{"formula": "ordered Ge₀.₅Sn₀.₅VC", "sg": "P3m1, no. 156", "xc": "r²SCAN+SOC", "density of states within about 0.2 eV of the Fermi energy [states/eV per atom]": 0.718, "maximum spin magnetic moment on a single atom [μ_B]": 2.113, "magnitude of the largest atomic orbital magnetic moment [μ_B]": 0.043}
{"formula": "ordered InAl₀.₅Ga₀.₅BN₃", "sg": "P1, no. 1", "case": "P = 1.5 GPa", "xc": "HISS+SOC", "calculated E_g [eV]": 3.55}
{"formula": "cobalt carbodiimide (CoCN₂)", "sg": "P6₃/mmc, no. 194", "xc": "optPBE-vdW", "density of states within about 0.4 eV of the Fermi energy [states/eV per atom]": 0.425}
{"formula": "In₃Al₃NP₅", "sg": "P3m1, no. 156", "case": "P = 1.5 GPa", "xc": "DFT-LDA", "atomic volume [A^3/atom]": 20.4}